Simulation summary

DFT-PBEsol gives Ge<sub>Ga</sub> in LaAuGa<sub>2</sub> [R-3m, #166] (1 in 16) an electronic density of states near the Fermi level (within about 0.4 eV) of 0.459 states/eV per atom.
DFT-PBEsol predicts that Si<sub>As</sub> in Sc<sub>4</sub>AsS<sub>2</sub> [P2<sub>1</sub>/m, #11] (1 in 4) (remark: doubtful: it relaxed to a cell whose proportions differ from the given one's by over 8%) has an electronic density of states near the Fermi level (within about 0.4 eV) of 0.594 states/eV per atom.
PBEsol+SOC predicts that MgSc<sub>2</sub>Sn<sub>2</sub> [P4/mbm, #127] has an electronic density of states near the Fermi level (within about 0.4 eV) of 0.528 states/eV per atom.
mBEEF gives W<sub>Zr</sub> (8-fold site) in Zr<sub>5</sub>MnSb<sub>3</sub> [P6<sub>3</sub>/mcm, #193] (1 in 20) an electronic density of states near the Fermi level (within about 0.4 eV) of 0.690 states/eV per atom, a spin polarization ratio near the Fermi energy of -14.42 %, a net magnetic moment of the simulation cell (spin only) of 11.81 Bohr magnetons and a maximum local spin moment of 3.496 Bohr magnetons.